First-principles data

alpha-GaO(OH) (Pnma), (010)-oriented surface
functional: band alignment in G0W0 (on r²SCAN's bands)
G₀W₀ ionisation potential (IP): 9.43 eV
E_vac − E_CBM (G0W0, most stable face): 2.99 eV

monoclinic AlGe2AsO8 (110) surface (C2/c)
functional: band alignment in G0W0 (on r²SCAN's bands)
G₀W₀ ionisation potential (IP): 9.88 eV
E_vac − E_CBM (G0W0, most stable face): 4.97 eV

(NH4)3Ti4O6F7 (C2), (001) surface
functional: band alignment in G0W0 (on r²SCAN's bands)
G₀W₀ ionisation potential (IP): 9.23 eV
E_vac − E_CBM (G0W0, most stable face): 4.70 eV

tetragonal NaTlF4 (101) surface (P4/mmm)
functional: band alignment in G0W0 (on r²SCAN's bands)
G₀W₀ ionisation potential (IP): 10.87 eV
E_vac − E_CBM (G0W0, most stable face): 5.75 eV

trigonal Ge2As2Te5 (0001) surface (P-3m1)
functional: band alignment in G0W0 (on r²SCAN's bands)
G₀W₀ ionisation potential (IP): 5.08 eV
E_vac − E_CBM (G0W0, most stable face): 4.64 eV

orthorhombic Cs10Mg7Zn3As10 (001) surface (C222)
functional: band alignment in G0W0 (on r²SCAN's bands)
G₀W₀ ionisation potential (IP): 2.12 eV
E_vac − E_CBM (G0W0, most stable face): 0.15 eV

trigonal TlGeAsO6 (10-12) surface (P-31c)
functional: band alignment in G0W0 (on r²SCAN's bands)
G₀W₀ ionisation potential (IP): 9.45 eV
E_vac − E_CBM (G0W0, most stable face): 6.70 eV

monoclinic La2GaN3 (010) surface (C2/c)
functional: band alignment in G0W0 (on r²SCAN's bands)
remark: about 1.5 eV more on a face of like energy
G₀W₀ ionisation potential (IP): 3.04 eV
E_vac − E_CBM (G0W0, most stable face): 0.37 eV

B3 AlP (110) surface
functional: band alignment in G0W0 (on r²SCAN's bands)
G₀W₀ ionisation potential (IP): 6.79 eV

monoclinic Tl2LaP2S7 (20-1) surface (C2/m)
functional: band alignment in G0W0 (on r²SCAN's bands)
G₀W₀ ionisation potential (IP): 6.57 eV
EA (G0W0): 2.84 eV

rhombohedral Rb2BaO2 (0001) surface (R-3m)
functional: band alignment in G0W0 (on r²SCAN's bands)
G₀W₀ ionisation potential (IP): 2.16 eV
E_vac − E_CBM (G0W0, most stable face): -0.11 eV

monoclinic AlPS4 (100) surface (P21/c)
functional: band alignment in G0W0 (on r²SCAN's bands)
G₀W₀ ionisation potential (IP): 7.71 eV
E_vac − E_CBM (G0W0, most stable face): 3.12 eV